DFT results

Within r²SCAN, trigonal CGSe (CuGaSe2) [P3m1, No. 156] (on the lattice of CuInSe2) is found to have a mean nearest-neighbour distance of 2.449 Å and a ⟨d⟩ from the Ga site to its 4 NNs of 2.543 Å.
CuSnBi [P63mc] (at 4 GPa) was studied in LAK, where its electronic DOS in a window of about ±0.2 eV centered on the Fermi energy equals 0.358 states/eV per atom.
Within PBEsol, tetragonal Al2SrTe4 [P4/nbm, No. 125] is found to have a hole effective mass m_h* harmonically averaged over directions of 0.287 m0, a polycrystalline shear modulus in the Voigt-Reuss-Hill approximation of 17.00 GPa, a VRH-averaged elastic modulus E of 42.36 GPa, a C11 of 41.07 GPa and a C12 of 18.83 GPa.
orthorhombic SbNO [I2_12_12_1, No. 24] was studied in r²SCAN, where its polycrystalline shear modulus in the Voigt-Reuss-Hill approximation equals 11.32 GPa, its VRH-averaged elastic modulus E equals 29.26 GPa, its Poisson's ratio (Voigt–Reuss–Hill average) equals 0.293, its longitudinal wave speed c_L in a polycrystal equals 3.024 km/s and its v_t (polycrystal) equals 1.637 km/s.
rhombohedral NaSbSe2 [R-3m, No. 166] was studied in PET-OMat-S (machine-learned potential) (remark: without LO-TO splitting), where its highest Γ-point phonon frequency equals 181 cm-1.
Within optB88-vdW, trigonal B2Al4AsSb5 [P3m1, No. 156] is found to have an average volume per atom of 25 Å^3/atom.
tetragonal Ag8TiSc [P4/m, No. 83] was studied in MACE-MPA-0 (machine-learned potential), where its polycrystalline shear modulus in the Voigt-Reuss-Hill approximation equals 32.00 GPa, its VRH-averaged elastic modulus E equals 85.93 GPa, its C11 equals 126.2 GPa, its C12 equals 73.56 GPa, its C13 equals 79.41 GPa and its C33 equals 105.5 GPa.
hexagonal copper aluminium disulphide (CuAlS2) [P6_3/mmc, No. 194] (+2.4% uniaxial strain along [11-20]) was studied in GAM, where its static dielectric constant ε_0 equals 11. In experiments on unstrained CuAlS2 (I-42d), the static permittivity is 7.